DFT results

Q: What does SOGGA give for rhombohedral ordered AlP₀.₇₅Sb₀.₂₅ in R3m?
A: The density of electronic states g(E) within roughly 0.2 eV on either side of the Fermi level is 0.072 states/eV per atom.

Task: estimate the DFT (r2SCAN) result for tetragonal Nb₂TiMo₂ in I4/mmm.
Answer: density of electronic states g(E) within roughly 0.2 eV on either side of the Fermi level 1.212 states/eV per atom, directionally averaged bare plasma frequency 6.029 eV, ħω_p,ab 6.635 eV, unscreened plasma frequency along c 4.582 eV, direction-averaged ρλ 6.341 10⁻¹⁶ Ω m² and ab-plane ρ × λ 5.376 10⁻¹⁶ Ω m²